r2SCAN meta-GGA predicts that tetragonal CaScZrIr<sub>2</sub> in I-4m2 has an Ir-site V<sub>zz</sub> of -25.1 ×10²¹ V/m², an EFG asymmetry parameter η at the Ir site of 0.06, a magnitude of e²qQ/h at the Ir site of 496 MHz and a highest zero-field quadrupole resonance frequency of the Ir nuclei of 248 MHz. r2SCAN meta-GGA predicts that tetragonal MnCo<sub>3</sub>Pt<sub>12</sub> in P4/mmm has a distance to the convex hull of 3 meV/atom. r2SCAN with HSE06 band edges gives interstitial V in scheelite-type YVO4 in I41/a a (5+/4+) transition level above the valence band of 0.86 eV. r2SCAN meta-GGA predicts that monoclinic Y<sub>3</sub>PO<sub>3</sub> in C2/m has an electron polaron effective mass of 3.0 m0.